Computed values

Compound; Symmetry; System; Functional; Volume [Å³/atom]
AgAlAs2Ca3Se2; P2/m, monoclinic; -; hybrid DFT (HSE06); 24
ordered Ga0.5Al0.5Te; Cm, monoclinic; no spin; r²SCAN+rVV10; 31
K2SeS4; P-4; -; HSE06+D3; 35
Ac5RuS4; I4/m, tetragonal; -; DFT (r2SCAN); 29
NbNiSe2; Pmna, orthorhombic; -; r²SCAN+rVV10; 19
F6GeTi; P1, triclinic; -; DFT (r2SCAN); 15
PdPt5; P4/mmm, tetragonal; -; DFT (r2SCAN); 15
NaLi3O2; Ia-3; -; DFT (r2SCAN); 10